Calculated properties

Within CHGNet 0.3.0+D3(BJ) (machine-learned potential), ZrSe2 (P-3m1) is found to have a lowest optical phonon at the zone centre (negative if imaginary) of 114.0 cm⁻¹.
Within PBE, Ga2S2Te (I41md) is found to have a lowest optical phonon at the zone centre (negative if imaginary) of 45.59 cm⁻¹, a mean electronic relative permittivity of 6.301, a long-wavelength refractive index (mean over directions) of 2.510 and a birefringence (extraordinary less ordinary index) of -0.107.
RuNiSi4 (P4/mmm) was studied in r2SCAN, where its lowest optical phonon at the zone centre (negative if imaginary) equals 131.7 cm⁻¹.
Ac2ZnSn (Fm-3m) (+1% (001) biaxial strain) was studied in PBEsol, where its lowest optical phonon at the zone centre (negative if imaginary) equals 82.98 cm⁻¹.
Within PBE+D3(BJ), ScCl3 (R-3) (+4.5% biaxial strain in the (0001) plane) is found to have a lowest optical phonon at the zone centre (negative if imaginary) of 71.97 cm⁻¹.
Within PBEsol, TaNbP2 (Imm2) (+1% biaxial strain in the (100) plane) is found to have a lowest optical phonon at the zone centre (negative if imaginary) of 159.1 cm⁻¹.
Within PET-OMAD-S (machine-learned potential), ZrTaNbSi6 (P2) is found to have a lowest optical phonon at the zone centre (negative if imaginary) of 117.6 cm⁻¹.
skutterudite CeRu4P12 (at 4 GPa) was studied in LDA, where its lowest optical phonon at the zone centre (negative if imaginary) equals 92.34 cm⁻¹.
TaVC2 (P4/mmm) was studied in MACE-MPA-0 (machine-learned potential), where its lowest optical phonon at the zone centre (negative if imaginary) equals 160.2 cm⁻¹.
Within CHGNet 0.3.0 (machine-learned potential), MgZn2O3 (P3m1) (-3% (0001) biaxial strain) is found to have a lowest optical phonon at the zone centre (negative if imaginary) of 45.43 cm⁻¹.
Sc3YGaN5 (Cm) was studied in PET-OMat-S (machine-learned potential), where its lowest optical phonon at the zone centre (negative if imaginary) equals 92.10 cm⁻¹.
CaGe (Cmcm) was studied in LDA, where its lowest optical phonon at the zone centre (negative if imaginary) equals 93.80 cm⁻¹.